Computed values

## Ti5Mo5Ge3Si3 (Cm), Zr substituting for Ti (next to 2 Ge, 2 Mo, 3 Si and 4 Ti), 1 in 10
HSE12s results
electronic density of states near the Fermi level (within about 0.4 eV): 0.407 states/eV per atom

## (10-10) hexagonal InBiO2 surface (P63/mmc, #194), thickness t = 11.6 Å
HISS results
remark: doubtful: it includes the strain energy of another functional's geometry
specific surface energy: 0.64 J/m²

## hexagonal Ta2WN3 (P-6m2, #187), neutral N vacancy (V(N)) (next to 6 Ta), calculated in a cell of 24 atoms
DFT-PBEsol results
electronic density of states near the Fermi level (within about 0.4 eV): 0.345 states/eV per atom

## VPd (Pnma), (100) surface, 4.6 Å film
DFT (r2SCAN) results
vacuum work function: 4.54 eV

## HfPtSi (Pnma), Fe substituting for Si, 1 in 8
DFT-PBEsol results
remark: doubtful
substitution energy: 2.40 eV

## (010) monoclinic Ga2AlP2Sb surface (Cm, #8), thickness t = 8.0 Å
SCAN results
E_vac − E_VBM: 5.38 eV

## hexagonal Sc2HfZn6 (P6/mmm, #191), neutral Hf antisite on the Sc site (Hf(Sc)), 27-atom cell, chemical potentials of the pure elements
DFT (r2SCAN) results
formation energy: 0.43 eV

## orthorhombic TiNb6Ga (Amm2, #38)
N12 results
electronic density of states near the Fermi level (within about 0.4 eV): 1.077 states/eV per atom

## (11-20) trigonal CrTiHfN3 surface (P3m1, #156), thickness t = 9.2 Å
hybrid DFT (HSE06) results
remark: not the ground state; doubtful: the cells may be in different spin or electronic states, so their differences needn't come from the stated change
electronic density of states near the Fermi level (within about 0.2 eV): 0.157 states/eV per atom
spin polarization near the Fermi level: -40.65 %

## (11-20) rhombohedral CrWN2 surface (R3m, #160), thickness t = 8.5 Å
DFT (r2SCAN) results
remark: not the ground state
electronic density of states near the Fermi level (within about 0.2 eV): 0.203 states/eV per atom
spin polarization near the Fermi level: 58.92 %

## tetragonal RbCuC2 (P42/mmc, #131), B atom occupying a C lattice site (B(C)), 1/16 substitution
DFT-PBEsol results
remark: doubtful
substitution energy: 2.24 eV

## tetragonal Cu4PtAg4 (I4/mmm, #139)
DFT-PBEsol results
remark: doubtful: the cell and its end members may not have kept one structure
energy of mixing ΔE_mix (reference states: Pt5Ag4 and Cu5Ag4, both in space group I4/mmm): -34.94 meV/atom

## orthorhombic ZrHf3TaCo (Imm2, #44)
GAM results
remark: doubtful: it includes the strain energy of another functional's geometry
energy of mixing ΔE_mix (reference states: ZrHf4Co and ZrTa4Co, both in space group P4/mmm): 7.941 meV/atom

## A15 Nb3Rh, W atom occupying a Nb lattice site (W(Nb)), 1/24 substitution
DFT-PBEsol results
substitution energy: 0.47 eV

## ScSe (P63/mmc), neutral Sc vacancy, 32-atom cell, Sc-rich
SG4 results
remark: doubtful
formation energy: 1.24 eV

## (110) cubic Cs2NaCrF6 surface (Fm-3m, #225), thickness t = 6.1 Å
DFT-PBEsol results
specific surface energy: 0.37 J/m²

## monoclinic W2S3Se (Cm, #8)
PET-OMat-S+D3(BJ) (machine-learned potential) results
volume: 18.2 A^3/atom

## hexagonal Y2Ir6Al3B (P-6m2, #187)
DFT (r2SCAN) results
ΔE_f: -0.81 eV atom⁻¹

## (100) tetragonal Mg2Zn2Al surface (P4/mbm, #127), thickness t = 13.2 Å
N12 results
vacuum work function: 3.55 eV

## Zr3Ti3CoSe2 (P-62m)
DFT (LDA) results
volume: 16.4 A^3/atom

## cubic Ni2As (Fm-3m, #225), Ga atom occupying an As lattice site (Ga(As)), Ga doping level: 6.25%
MS-PBEl results
electronic density of states near the Fermi level (within about 0.4 eV): 0.799 states/eV per atom

## tetragonal PdPtGe (P4/nmm, #129)
SOGGA results
volume: 15.4 A^3/atom

## wurtzite BeSe (P63mc, #186)
DFT-PBEsol results
volume: 16.9 A^3/atom

## GaAlSe3, neutral Se vacancy (next to 2 Al and 1 Ga) in a sheet, 60-atom cell
DFT-PBEsol results
remark: doubtful
E_vac − E_VBM: 5.69 eV

## hexagonal Mn6IrCo (P-6m2, #187), Pd atom occupying a Co lattice site (Pd(Co)), 1/6 substitution
DFT-PBEsol results
electronic density of states near the Fermi level (within about 0.4 eV): 1.068 states/eV per atom

## (11-20) rhombohedral KTlCl2 surface (R3m, #160), thickness t = 8.7 Å
DFT-PBEsol results
calculated E_g (direct): 3.841 eV

## (010) monoclinic Sr2InNbO6 surface (P21/c, #14), thickness t = 11.5 Å
hybrid DFT (HSE06) results
calculated E_g (direct): 4.217 eV

## trigonal Sn3Ge7Si2 (P3m1, #156), neutral Ge antisite on the Sn site (Ge(Sn)) (next to 1 Ge and 3 Sn), calculated in a cell of 36 atoms
DFT-PBEsol results
remark: doubtful
electronic density of states near the Fermi level (within about 0.4 eV): 0.167 states/eV per atom

## cubic TiMnCoGe (F-43m, #216)
SevenNet-0 (machine-learned potential) results
volume: 12.6 A^3/atom

## tetragonal CuIn5S4Se4 (P-42m, #111), P atom occupying a Se lattice site (P(Se)), 1/8 substitution
r2SCAN+rVV10 results
substitution energy: 1.62 eV

## V5Al (Cmmm), (100) surface, 6.4 Å film
DFT (r2SCAN) results
mean nearest-neighbour distance: 2.520 Å
z_max − z_min of the slab's atomic positions: 4.402 Å
shortest interatomic distance: 2.464 Å

## BaMgO2 (Pnma), (010) surface, 8.7 Å film
WC results
E_vac − E_VBM: 3.26 eV